Cd4 Mg1 O6 Zn1 (space group Cm) | LAK (remark: doubtful: it includes the strain energy of another functional's geometry) | ΔH_mix relative to Mg5ZnO6 (P31m) and ZnCd5O6 (P31m): -4.507 meV/atom